Relaxed structures from a DFT study of Ti on Si's site near the interface of SiO2 on Si(001) (model 3)

They can include metastable forms and reference structures, such as a clean host or a free molecule. Learned potentials proposed many of the starting structures, and made any amorphous part.

A periodic cell (H12O138Si265Ti), relaxed in HSE06:
416
Lattice="10.8886 10.8886 0 -10.8886 10.8886 0 0.5359 0.1607 30.0152" pbc="T T T"
O -8.112 8.15 0.232
O 2.807 8.198 0.172
O -2.566 2.712 0.265
O -2.535 13.648 0.351
Si 1.647 7.113 0.623
Si 3.932 9.315 0.643
Si -6.474 15.042 0.644
Si 4.398 15.008 0.636
Si -7.005 9.271 0.705
Si -9.576 12.166 0.741
Si 1.286 12.176 0.742
Si 1.621 17.953 0.658
Si -1.447 3.778 0.84
Si -3.436 7.381 0.809
Si -1.75 9.118 0.781
Si 7.248 12.459 0.777
Si -3.416 18.277 0.802
Si -1.728 20.007 0.762
Si -3.599 12.517 0.878
Si -1.407 14.703 0.909
Si 2.822 5.43 1.867
Si 2.822 16.289 1.885
Si -2.559 5.517 1.994
Si -5.313 8.201 1.987
Si 0.087 8.218 1.997
Si 5.583 8.213 1.958
Si -8.073 10.908 2.03
Si 2.826 10.916 1.992
Si -2.551 16.432 2.024
Si 0.078 19.097 2.013
Si 8.302 10.855 2.107
Si -5.226 13.694 2.095
Si 5.673 13.664 2.059
Si 0.055 2.618 2.18
Si -2.579 10.853 2.152
Si 0.076 13.509 2.226
Si 1.494 4.09 3.328
Si -6.669 6.755 3.294
Si 4.225 6.773 3.279
Si 4.229 12.278 3.337
Si -3.91 4.164 3.41
Si -1.171 6.791 3.396
Si -9.443 9.56 3.391
Si -4.049 9.569 3.439
Si 1.457 9.571 3.37
Si 6.845 9.573 3.418
Si -6.662 12.281 3.352
Si 1.509 14.973 3.366
Si -3.906 15.074 3.433
Si -1.174 17.696 3.429
Si 9.635 12.164 3.525
Si -1.242 12.163 3.558
Si 0.169 5.433 4.748
Si -5.328 5.466 4.744
Si -8.036 8.149 4.666
Si -2.607 8.167 4.709
Si 2.856 8.158 4.655
Si -8.035 13.633 4.71
Si 2.871 13.622 4.724
Si -5.333 16.375 4.748
Si -2.615 19.072 4.721
Si -2.596 2.741 4.767
Si 0.155 10.848 4.846
Si -5.356 10.939 4.787
Si 5.535 10.937 4.773
Si -2.595 13.635 4.781
Si 0.172 16.325 4.764
Si 0.134 21.742 4.838
Si -1.205 4.078 6.103
Si -3.957 6.823 6.095
Si 1.524 6.814 6.075
Si -6.713 9.523 6.076
Si -1.255 9.495 6.125
Si 4.18 9.525 6.071
Si -9.388 12.269 6.102
Si -3.971 12.286 6.125
Si 1.512 12.265 6.114
Si 6.918 12.284 6.118
Si -6.679 14.99 6.087
Si -1.204 14.969 6.116
Si 4.219 14.982 6.098
Si -3.962 17.724 6.104
Si 1.525 17.702 6.091
Si -1.262 20.394 6.133
Si -2.587 5.442 7.435
Si 0.134 8.142 7.444
Si -5.328 8.189 7.445
Si -8.052 10.888 7.449
Si -2.59 16.337 7.438
Si 0.13 19.037 7.448
Si 0.138 2.72 7.474
Si 2.863 5.461 7.46
Si 5.557 8.196 7.452
Si -2.601 10.9 7.462
Si 2.846 10.884 7.456
Si 8.282 10.906 7.468
Si -5.326 13.642 7.463
Si 0.142 13.607 7.478
Si 5.57 13.635 7.47
Si 2.868 16.345 7.466
Si 1.505 4.084 8.81
Si -1.219 6.783 8.796
Si 4.219 6.824 8.828
Si 1.474 9.522 8.802
Si -3.977 9.551 8.812
Si 6.909 9.555 8.819
Si -1.236 12.25 8.833
Si -6.69 12.265 8.784
Si 4.205 12.261 8.791
Si 9.652 12.254 8.835
Si -3.944 14.986 8.812
Si 1.508 14.971 8.815
Si 6.95 14.984 8.816
Si -1.222 17.677 8.799
Si 4.223 17.712 8.828
Si 1.471 20.416 8.803
Si -2.6 8.151 10.118
Si -2.602 19.043 10.122
Si 0.137 5.426 10.16
Si 2.837 8.184 10.179
Si -5.344 10.935 10.155
Si 0.129 10.874 10.175
Si 5.546 10.934 10.166
Si -8.018 13.616 10.169
Si -2.602 13.622 10.19
Si 2.873 13.614 10.171
Si 8.289 13.623 10.198
Si -5.292 16.346 10.173
Si 0.136 16.316 10.159
Si 5.599 16.345 10.174
Si 2.838 19.075 10.175
Si 0.127 21.766 10.177
Si -1.214 4.09 11.542
Si -3.926 6.814 11.526
Si 1.5 6.771 11.518
Si -1.264 9.494 11.485
Si 9.625 9.496 11.489
Si -6.703 9.591 11.514
Si 4.185 9.587 11.518
Si -9.373 12.242 11.509
Si 1.516 12.238 11.509
Si -4.014 12.289 11.541
Si 6.878 12.289 11.548
Si -6.643 14.977 11.528
Si -1.217 14.977 11.537
Si 4.247 14.976 11.529
Si -3.927 17.702 11.526
Si 1.5 17.663 11.514
Si 0.168 2.706 12.85
Si 0.069 8.089 12.826
Si -5.316 8.221 12.801
Si 5.573 8.218 12.805
Si -2.676 10.84 12.797
Si 8.217 10.842 12.805
Si 0.165 13.593 12.844
Si 0.072 18.98 12.827
Si 2.91 5.446 12.885
Si -2.57 5.452 12.912
Si -8.041 10.925 12.939
Si 2.846 10.921 12.94
Si -2.57 16.34 12.911
Si 2.905 16.335 12.882
Si -5.329 13.665 12.981
Si 5.559 13.664 12.982
Si 1.433 9.434 14.12
Si -1.289 12.197 14.05
Si 9.602 12.203 14.059
Si 1.434 20.33 14.121
Si 1.562 4.048 14.211
Si 4.279 6.886 14.194
Si -4.008 9.523 14.234
Si 6.883 9.52 14.236
Si 1.556 14.937 14.207
Si 4.272 17.78 14.186
Si -1.231 6.791 14.315
Si -3.922 15.048 14.331
Si 6.965 15.048 14.331
Si -1.228 17.677 14.313
Si -6.693 12.298 14.368
Si 4.195 12.295 14.365
Si -0.007 10.75 15.372
Si 10.885 10.755 15.379
Si 2.817 8.172 15.511
Si -2.507 13.559 15.507
Si 8.376 13.562 15.514
Si 2.818 19.066 15.511
Si 0.215 5.387 15.562
Si -5.133 5.763 15.63
Si 5.764 5.76 15.643
Si -2.642 8.19 15.624
Si 8.253 8.185 15.622
Si 0.214 16.274 15.568
Si 3.039 2.973 15.746
Si -5.307 10.9 15.655
Si 5.579 10.896 15.654
Si 3.033 13.857 15.736
O 1.058 0.876 16.109
O 1.06 11.772 16.081
Si -0.779 3.65 16.753
Si -0.778 14.531 16.757
Si 4.204 15.518 16.836
Si 4.213 4.63 16.854
Si 1.785 6.557 16.866
Si -6.878 9.634 16.875
Si 4.012 9.626 16.876
Si -1.497 9.754 16.881
Si 9.393 9.752 16.877
Si -3.624 12.04 16.894
Si 7.26 12.033 16.896
Si 1.785 17.451 16.866
Si 0.818 2.018 17.231
O 2.333 2.611 17.236
Si -3.992 7.127 17.233
Si 6.918 7.124 17.244
Si 0.822 12.895 17.223
O 2.334 13.492 17.229
O 3.006 5.607 17.404
O -2.546 10.909 17.405
O 8.343 10.906 17.403
O 3.004 16.495 17.398
H -7.788 10.569 17.591
H 3.105 10.558 17.599
H -1.178 4.043 18.115
O -5.881 14.898 18.13
H -1.189 14.918 18.117
O 5 14.884 18.103
O 1.051 7.198 18.167
O -0.911 8.984 18.203
O -4.147 12.891 18.183
O 6.727 12.87 18.191
O 1.063 18.097 18.173
O -0.906 19.875 18.2
Si -5.518 8.533 18.378
Si 5.395 8.537 18.366
O 0.318 12.106 18.539
O 0.302 1.263 18.562
O -3.349 4.429 18.85
Si 6.288 14.278 18.848
O -1.35 6.432 18.923
Si -0.288 7.667 18.922
Si -4.585 14.289 18.863
O -3.341 15.336 18.885
O -1.331 17.322 18.929
Si -0.279 18.564 18.925
Si -2.92 5.993 19.081
Si -2.901 16.895 19.119
O -4.896 9.798 19.242
O 6.002 9.818 19.218
O -6.144 7.515 19.512
O 4.807 7.513 19.515
Si 0.024 1.251 20.146
Si 0.027 12.101 20.122
O 5.81 14.003 20.35
O 0.147 8.11 20.413
O -5.045 13.987 20.365
O 0.144 19.018 20.417
O -1.564 12.02 20.466
O 9.325 12.084 20.509
O 0.667 2.601 20.724
O -3.207 6.263 20.666
Si -5.226 10.371 20.727
Si 5.651 10.406 20.691
O -10.205 10.773 20.728
O 0.701 10.75 20.728
O 4.647 11.667 20.703
O 0.641 13.469 20.688
O -3.145 17.17 20.714
O -6.205 11.651 20.762
O -7.626 13.814 21.002
O 3.227 13.83 20.994
Si -6.339 7.645 21.119
Si 4.601 7.668 21.119
Si -6.161 13.203 21.22
Si 4.69 13.209 21.193
O 7.026 10.914 21.345
Si 0.055 9.408 21.37
O -3.838 10.847 21.376
O 1.567 15.834 21.408
Si 0.024 20.324 21.362
O 1.632 4.938 21.474
O 3.089 7.221 21.457
O -5.967 9.172 21.535
O 4.922 9.209 21.512
O 3.027 18.129 21.473
Si 1.809 3.316 21.6
O -1.521 9.681 21.639
O 9.331 9.706 21.596
Si -2.278 11.107 21.608
Si 8.585 11.14 21.61
Si 1.762 14.215 21.568
O -5.383 6.649 21.946
O 5.576 6.721 21.978
Si -3.901 6.039 22.113
Si -3.841 16.988 22.17
Si 2.418 6.051 22.343
Si 2.305 16.953 22.313
O -3.958 4.488 22.58
O -3.918 15.437 22.644
O 5.179 13.357 22.731
O 0.809 9.123 22.759
O -5.668 13.39 22.75
O 0.749 20.057 22.768
O -2.092 11.844 23.025
O 1.589 2.771 23.099
O 3.576 5.239 23.126
O 8.748 11.817 23.058
O 1.518 13.69 23.07
O 3.438 16.128 23.119
O -3.149 6.844 23.291
O -3.102 17.821 23.347
O 1.313 17.593 23.407
O 1.503 6.71 23.487
Si 6.163 14.338 23.564
Si -4.679 14.357 23.593
H 2.018 3.205 23.841
H 1.953 14.112 23.815
Si 0.696 8.027 23.935
Si 0.665 18.967 23.95
O -0.815 7.563 24.123
O -0.853 18.666 24.334
O -3.662 13.409 24.407
O 7.181 13.421 24.412
Si -2.773 12.064 24.463
Si 8.085 12.085 24.495
Si -2.256 7.098 24.606
O 5.298 15.192 24.633
Si 3.895 15.976 24.647
Si 3.966 5.1 24.679
O -5.536 15.174 24.697
Si -2.293 18.103 24.718
O -3.667 10.746 24.823
O 7.19 10.796 24.93
O 1.415 19.533 25.244
O 2.744 4.229 25.309
O 1.245 8.645 25.304
O 2.716 15.081 25.318
O 4.042 17.421 25.331
O 4.124 6.545 25.365
O -2.14 5.741 25.495
O -2.857 8.295 25.507
O -1.58 12.305 25.526
O 9.303 12.347 25.522
O -2.148 16.707 25.538
O -5.389 8.747 25.631
O 7.908 8.346 25.662
O 5.405 8.868 25.725
Si -3.93 9.461 25.788
H 2.765 10.6 25.83
Si 6.865 9.558 25.927
H -8.055 10.648 25.853
O 0.733 2.728 26.143
O 0.728 13.577 26.181
Si -6.321 7.643 26.383
Si 4.533 7.69 26.433
Si 2.087 9.445 26.427
Si -8.714 9.461 26.41
Si -0.739 2.238 26.645
Si 1.991 3.625 26.604
Si 2.008 14.453 26.626
Si -0.763 13.115 26.652
O -1.54 3.598 27.032
Si -1.934 5.173 26.997
O -7.585 8.44 27.006
O 3.198 8.396 27.012
O -1.571 14.486 26.995
Si -1.944 16.069 27.011
O -3.823 10.034 27.296
O 3.048 2.703 27.393
O 6.911 10.186 27.429
O 3.095 13.51 27.354
O 5.271 15.032 27.422
O -5.722 15.211 27.423
O 1.564 4.857 27.542
O -5.5 6.826 27.523
O 1.117 20.832 27.541
O 5.404 6.95 27.594
O 1.08 9.973 27.58
O -5.519 12.514 27.622
O 1.601 15.671 27.595
O -0.762 6.045 27.727
O -0.738 16.889 27.746
O -0.514 1.169 27.848
O -3.313 5.36 27.805
O 5.349 12.331 27.764
O -3.328 16.263 27.815
O -0.57 12.073 27.884
Si 4.548 13.707 28.026
Si -6.364 13.832 27.993
Si 6 16.328 28.094
Si -4.897 16.425 28.126
Ti -4.71 11.115 28.431
Si 6.143 11.12 28.505
Si 0.54 5.558 28.567
Si 0.115 10.779 28.596
Si 11.059 10.765 28.563
Si 0.565 16.405 28.587
O 9.963 9.748 29.205
O -0.978 9.753 29.221
O 1.353 6.736 29.318
O 5.1 10.191 29.326
O 1.364 17.6 29.323
H -3.187 7.295 29.393
O -5.879 10.135 29.368
H -3.149 18.169 29.388
O 7.206 11.822 29.491
O 0.02 4.46 29.623
O -3.61 11.901 29.569
O 4.396 14.014 29.609
O -6.448 14.058 29.596
O 5.774 5.409 29.734
O 0.047 15.335 29.666
O 5.749 16.245 29.7
H 2.452 2.388 29.823
O -9.882 11.255 29.85
H 2.37 13.276 29.781
O 0.934 11.261 29.899
